First-principles data

polar Pca2_1 Hf0.5Zr0.5O2(001) slab between the N faces of two WN(0001) electrodes shorted together, 8 cation planes thick, ordered alloy, NiAs-type WN strained to fit the film, abrupt single-domain model, polarization counted from cubic fluorite by RPBE on r2SCAN+rVV10 geometries (remark: not checked against measurements; the electrode is strained by up to 7.2%; the relaxation didn't fully converge; an electrode reconstructed) → internal electric field along the film normal (positive along the polarization) 8.0 MV/cm
bare W(110) slab, reaction HfI4 → HfI3* + I* at a full inhibitor layer of aniline (bound by aniline → C6H6N* + ½ H2; 2.0 per nm²), less one molecule per cell,, 1.48 nm² cell, gas at 10 Pa by transition-state theory on rev-vdW-DF2//r2SCAN+rVV10 (remark: not checked against measurements; from a constrained structure, not a true saddle; the product can fall back, so it assumes a further step that takes 1 s; with estimated vibrations) → log10 of the site-normalized net reaction rate in s⁻¹ at 150 °C, with competing channels neglected 2.3, log10 of the site-normalized net reaction rate in s⁻¹ at 250 °C, with competing channels neglected 2.0, log10 of the site-normalized net reaction rate in s⁻¹ at 350 °C, with competing channels neglected 1.8
reaction Ru(PhEt)* + O* → Ru(cyclo[C(CHCH3)CHCHCHCHCH])* + OH* on Ru(10-11), PhEt: ethylbenzene by r2SCAN+rVV10//rev-vdW-DF2 (remark: the same calculation in rev-vdW-DF2 missed its lab check; the barrier may be too low, as DFT didn't follow the whole path) → transition-state energy relative to the separately adsorbed reactants 1.26 eV
amorphous indium-zinc oxide (5:1 In:Zn), O atom (bonded to 3 In; 3.79 Å from the defect) at an O vacancy holding one H (charge -1; as H on metal; the missing O was bonded to 3 In; nearest metals In at 1.9 Å, In at 2.0 Å, In at 2.4 Å, In at 2.7 Å and Zn at 4.0 Å) by HSE06 on r2SCAN geometries (remark: such values missed their lab check; a learned potential made the glass; the structure isn't a minimum in HSE06; it may ionize in a larger cell; metals trap two of the electrons, and in HSE06 such forms are almost never as stable as charge +1) → ¹⁷O NMR quadrupolar coupling parameter C_Q 7.63 MHz
HfO2 + 6.25 at.% Si (cation basis), orthorhombic Pbca, antipolar, clamped to the polar phase's (001) plane at 0% biaxial strain, in its own lowest orientation, one quasi-random Hf30Si2O64 cell by r2SCAN+rVV10 (remark: not checked against measurements) → ΔE relative to the polar Pca2_1 film 26.5 meV per formula unit
a-In–Ga–Zn–O with cation ratio In:Ga:Zn = 10:1:1, 105 O atoms, defect-free, quenched sample 1 by r²SCAN (remark: such values missed their lab check; a learned potential made the glass) → average absolute nuclear quadrupole coupling constant C_Q of ¹⁷O across all sites 3.03 MHz, mean absolute ¹⁷O quadrupolar coupling constant C_Q over the 38 sites coordinated by 3 metal atoms 4.49 MHz, mean absolute ¹⁷O quadrupolar coupling constant C_Q over the 67 sites coordinated by 4 metal atoms 2.21 MHz
orthorhombic Hf0.5Zr0.5O2 MIM capacitor with (111)-oriented TiN electrodes, 5.6 added O atoms per nm² and one Hf replaced by Ti, 3.0 Å from the electrode's outer plane at interface 1, in the orthorhombic Hf0.5Zr0.5O2, at a site bonded to 7 O, 6.3×10¹³ per cm² by r²SCAN (remark: one site in one model; the oxide holds a little charge at the Fermi level; only its sign was checked against measurements) → shift in electron barrier height (positive if the EWF increases) 0.11 eV
hydroxylated β-Ga2O3(010), with 5.8 terminal OH and 5.8 bridging OH per nm² by r2SCAN+rVV10 (remark: a thin slab's edges, which may be those of its other face) → valence band maximum relative to vacuum -6.92 eV, CBM vs. vacuum -3.46 eV
Cl on O's site in amorphous In-Ga-Zn oxide (In:Ga:Zn = 2:1:1), at an O site originally bonded to Zn at 1.99 Å, Zn at 2.02 Å, In at 2.15 Å, In at 2.17 Å by HSE06 (remark: a learned potential made the glass; not checked against measurements; one site in one model; includes a lasting rearrangement of the glass) → (1+/1-) CTL below the CBM -0.37 eV
NH2/OH/NH-terminated amorphous Si2N2O (1.7, 3.4 and 3.4 groups/nm², respectively), reaction O-[C3H9Si]* + MoCl5 → O-MoCl4* + [C3H9Si]Cl at a full inhibitor layer of (dimethylamino)trimethylsilane (bound by SiMe3(NMe2) + H* → SiC3H9* + C2H7N; 2.5 per nm²), less one molecule per cell,, 1.18 nm² cell by HSE06-D3(BJ)//r2SCAN+rVV10 (remark: not checked against measurements; its edge-sharing tetrahedra may be unusually reactive; one patch of a glass that a learned potential made; the slab has a lower form) → transition-state energy referenced to the reactants at infinite separation 1.42 eV, ΔE_rxn (separated reactants → separated products) -0.02 eV
gas-phase reaction HfI2 → HfI + I by a collision-limit estimate on r2SCAN-D4//PBE0-D3(BJ) (remark: not checked against measurements; spin-orbit coupling is treated only roughly; the program warned about an electronic state) → upper bound on log10(k∞/s⁻¹) at 200 °C -25.7, upper bound on log10(k∞/s⁻¹) at 300 °C -18.3, upper bound on log10(k∞/s⁻¹) at 400 °C -13.1
Al0.67Sc0.33N:La (16.7 cat%), layered hexagonal structure with the layers fixed flat, clamped to the wurtzite phase's (0001) plane at -3% biaxial strain, one quasi-random Al24Sc16La8N48 cell by r2SCAN+rVV10 → average effective coordination number of Al 3.5, mean bond distance of Al to its bonded neighbours 1.848 Å, average effective coordination number of Sc 4.0, mean bond distance of Sc to its bonded neighbours 2.072 Å, average effective coordination number of La 3.5, mean bond distance of La to its bonded neighbours 2.322 Å
amorphous InGaZnO4 of low density (5.24 g/cm³), In atom (bonded to 5 O at 2.06 to 2.25 Å), defect-free, quenched sample 7 by HSE06 on r2SCAN geometries (remark: such values missed their lab check, which had only other elements; a learned potential made the glass) → C_Q(¹¹⁵In) 195 MHz
gas-phase reaction MoCl5 + HF → MoFCl4 + HCl by r2SCAN-D4//PBE0-D3(BJ) (remark: not checked against measurements) → enthalpy change of the reaction at 298 K -16.0 kJ mol⁻¹
TiN(111) covered by a complete O layer continuing the N sublattice, with H on one third of the O atoms, dicarbonyl(methylcyclopentadienyl)(nitrosyl)molybdenum adsorbed, 0.93 nm² cell, gas at 10 Pa by transition-state theory on r2SCAN+rVV10 (remark: not checked against measurements) → log₁₀ of the equilibrium fractional surface coverage of the undissociated molecule at 250 °C, reactions excluded -6.1
Rh + Hg system (two neutral atoms in free space), lowest electronic state found, classical scattering by the repulsive part of the potential, by centre-of-mass energy by scalar-relativistic MP2 (remark: not checked against measurements) → σMT(E = 100 eV) 5.54 Å²
anatase polymorph of TiO2 with 1 Sc and 1 V incorporated substitutionally at Ti sites for every 16 formula units, lowest arrangement found, stress-free, space group P1, the ideal anatase cell's axes a ≤ b by PBEsol on r2SCAN+rVV10 geometries (remark: not checked against measurements) → site-averaged aa component of the Ti Born effective charge tensor 6.45 e, ⟨Z*bb⟩ of Ti 6.32 e, average Born effective charge of Ti along the c axis 5.68 e, site-averaged aa component of the V Born effective charge tensor 6.66 e, ⟨Z*bb⟩ of V 6.11 e, average Born effective charge of V along the c axis 6.12 e
ZrO2 (Pca2₁) doped with Ce at 12.5% of the cation sublattice, stress-free, one quasi-random Zr28Ce4O64 cell, uniform polarization reversal through the tetragonal structure by r2SCAN+rVV10 → average relative displacement of anions and cations on polarization reversal 0.532 Å, effective charge of an anion over its travel -1.95 e
a-Al2O3 (7.2 OH/nm²), reaction O-H* + Ru(tmm)(CO)3 → O-Ru(CO)3(tmm·H)* (Ru(tmm)(CO)3 = tricarbonyl(trimethylenemethane)ruthenium) at a full inhibitor layer of (dimethylamino)trimethylsilane (bound by SiMe3(NMe2) + H* → SiC3H9* + C2H7N; 2.7 per nm²), 1.11 nm² cell by r2SCAN+rVV10 (remark: one patch of a glass that a learned potential made; the slab has a lower form) → reacting H–C bond distance at the saddle point 1.30 Å, reacting Ru–O bond distance at the saddle point 3.42 Å, reacting O–H bond distance at the saddle point 1.50 Å, reacting Ru–C bond distance at the saddle point 2.38 Å
gas-phase dissociative electron attachment e⁻ + SiMe2(OEt) → SiMe(OEt)⁻ + CH3 by CCSD(T)//ωB97X-D3(BJ) (remark: not checked against measurements) → thermochemical threshold Eth(0 K) 2.06 eV
Ce-doped m-HfO2 (P21/c), 6.25 cat% Ce, clamped to the polar phase's (001) plane at +1% biaxial strain, in its own lowest orientation, one quasi-random Hf30Ce2O64 cell by r2SCAN+rVV10 → beta angle of the monoclinic unit cell 98.9 deg, crystal volume per cation-sublattice site 34.90 Å^3, average biaxial film stress σf (compressive negative) 3.4 GPa
a-In–Ga–Zn–O with cation ratio In:Ga:Zn = 5:1:6, O atom (bonded to 2 In and 1 Zn; 3.30 Å from the defect) at an O vacancy (charge 0; the missing O was bonded to 1 In, 1 Ga and 2 Zn; nearest metals Ga at 1.7 Å, In at 1.8 Å, Zn at 1.9 Å, Zn at 2.8 Å and Zn at 2.9 Å) by r²SCAN (remark: such values missed their lab check; a learned potential made the glass) → ¹⁷O NMR quadrupolar coupling parameter C_Q 3.96 MHz, electric-field-gradient (EFG) asymmetry η 0.52
methylated amorphous SiO2 (a model of SiOCH), with 2.8 Si-CH3 and 1.4 OH per nm², reaction O-H* + Ta(NtBu)(NMe2)3 → O-Ta(NHtBu)(NMe2)3* (Ta(NtBu)(NMe2)3 = (tert-butylimido)tris(dimethylamido)tantalum) at a full inhibitor layer of (dimethylamino)trimethylsilane (bound by SiMe3(NMe2) + H* → SiC3H9* + C2H7N; 0.7 per nm²), 1.45 nm² cell by ωB97M-V//r2SCAN+rVV10 (remark: not checked against measurements; one patch of a glass that a learned potential made; the slab may have a lower form) → transition-state energy referenced to the reactants at infinite separation 0.01 eV, activation barrier from the adsorbed state 1.08 eV, change in transition-state energy due to the inhibitor (inhibited − uninhibited, most favorable site on each) 0.76 eV, final-state energy with products adsorbed, relative to reactants at infinite separation -1.60 eV
gas-phase reaction Nb(OtBu)5 → Nb(OH)(OtBu)4 + Me2C=CH2 by ωB97M(2)//PBE0-D3(BJ) (remark: not checked against measurements) → enthalpy change of the reaction at 298 K 62.7 kJ mol⁻¹
gaseous SnMe3(OPh), name: trimethyl(phenoxo)tin by binary-encounter-Bethe (BEB) theory on Hartree-Fock orbitals with an ωB97M-V threshold (remark: not checked against measurements) → total electron-impact ionization cross section at 8 eV 0.0622 Å², total electron-impact ionization cross section at 10 eV 0.726 Å², total electron-impact ionization cross section at 12 eV 1.75 Å², total electron-impact ionization cross section at 15 eV 3.93 Å², total electron-impact ionization cross section at 20 eV 9.52 Å², total electron-impact ionization cross section at 30 eV 17.8 Å²
r-TiO2 (rutile phase), (100) film strained 25% of the way to the lattice of IrO2, space group P42/mnm by DD-PBE0 on r2SCAN+rVV10 geometries (remark: not checked against measurements; its symmetry isn't settled) → calculated Eg 2.95 eV
bare W(110) versus amorphous Si3N4 with surface densities of 4.3 nm⁻² NH2 and 4.3 nm⁻² NH, initial uptake of MoOF4 after the inhibitor aniline (100 Pa; a full layer wherever it stays), precursor at 10 Pa by transition-state theory on rev-vdW-DF2//r2SCAN+rVV10 (no better than guessing on published processes) (remark: this method missed its lab check on sticking probabilities; first steps on ideal surfaces, not a film's selectivity; one patch of a glass that a learned potential made; the slab has a lower form; this approach missed its lab check on selectivity; uptake on W(110) may be too high) → base-10 logarithm of the uptake rate on W(110) relative to Si3N4 at 250 °C 0.0, base-10 logarithm of the uptake rate on W(110) relative to Si3N4 at 400 °C 0.1, base-10 logarithm of the uptake rate on W(110) relative to Si3N4 at 550 °C 0.2
freestanding Hf0.5Zr0.5O2 membrane with (001) faces and 5 cation layers, derived from the antipolar orthorhombic Pbca polymorph, indexed on a 10.0 × 5.2 × 5.1 Å cell, Hf and Zr in alternate planes, bare by r2SCAN+rVV10 (remark: not checked against measurements) → average bond length d_avg in cation layer 1 from the surface (mean of both sides of the slab) 2.059 Å, average bond length d_avg in cation layer 2 from the surface (mean of both sides of the slab) 2.139 Å, average bond length d_avg in cation layer 3 from the surface (mean of both sides of the slab) 2.142 Å
gaseous Mo(NH2)4, name: tetraamidomolybdenum by PBE0-D3(BJ)//ωB97X-D3(BJ) (remark: not checked against measurements) → ionization energy without geometry relaxation 5.86 eV, adiabatic ionisation potential (AIP) 5.72 eV
Re2Al (space group I4/mmm), Re vacancy by r²SCAN (remark: not checked against measurements; the path's top is no true saddle, so the barrier is a little low) → activation volume of migration in the basal plane 3.4 Å^3
cubic SrTiO3 (space group Pm-3m), interstitial As by DD-RSH-CAM → shortest As–O bond length, q = +5 1.66 Å, shortest As–O bond length, q = +3 1.86 Å, shortest As–O bond length, q = -1 1.83 Å
Al3Sc, (3 3 2)-oriented surface, L12 structure, unreconstructed, vicinal to (111), lowest-energy edge termination in PBEsol at midway chemical potentials, whose least coordinated atom is Al with 7 neighbours, with 0.33 fewer Sc atoms per period than the crystal and its terraces would have by PBEsol (remark: not checked against measurements) → work function Φ 4.23 eV